1. Fe3CoMn2 [C2/m], -1.6% biaxial strain in the (001) plane: HSE06 (remark: doubtful: the run may have ended in a false, metastable or unconverged electronic or spin state) density of states within about 0.2 eV of the Fermi level 0.433 states/eV per atom, spin polarisation near the Fermi level -21.18 %, largest spin moment on one atom 2.831 μB
2. Hg3MgS2Se2 [Cmm2]: HSE06 onset of strong absorption (10 per μm) 2.445 eV, reflectance at 589 nm 22.85 %, refractive index at 589 nm 2.797, extinction coefficient at 589 nm 0.290, refractive index at 193 nm 2.248, extinction coefficient at 193 nm 1.338
3. aluminum monoselenide, two-dimensional structure: PBEsol electron affinity 3.93 eV
4. Ta₂GaC MAX phase [P6₃/mmc]: optB88-vdW calculated band gap 0.00 eV